{"compound": "initially bare Ge(100), with buckled dimers (p(2×2)), then modified (added HF: 3.1 per nm²)", "system": "recoil ejection of H from the surface, kick along the outward normal to the H atom, which has 1 H-Ge bond to the surface and lies 0.12 Å below the highest atom, 1.28 nm² cell at 0 K", "method": "r2SCAN meta-GGA", "remark": "Bader's method divides the host's own bonds unreliably", "average net atomic charge (Bader) per Ge atom bonded to it before the recoil is applied [e]": 0.31}